First-principles data

Compound	System	Functional	Remark	Direct multiphonon hole capture cross-section at room temperature, charge state +1 [cm²]	Direct multiphonon hole capture cross-section at 150 K, charge state +1 [cm²]	Direct multiphonon hole capture cross-section at 450 K, charge state +1 [cm²]	Nonradiative hole capture coefficient at room temperature, direct multiphonon emission, for a centre initially in charge state +1 [cm³/s]	Activation energy of the hole capture cross section near 300 K for charge state +1 [eV]
baddeleyite-type HfO2	strontium–hydrogen defect pair (Sr_{Hf}–H_{i}), N↑ − N↓ equivalent to 1 μB at q = +2 and 0 μB at q = +1, higher-lying local minimum at q = +1	HSE06 + one-dimensional multiphonon theory	the host also self-traps holes; from an extrapolated curve; such values missed their lab check badly, and real capture can be far faster	1.1e-18	1.2e-20	9e-18	7.3e-12	0.15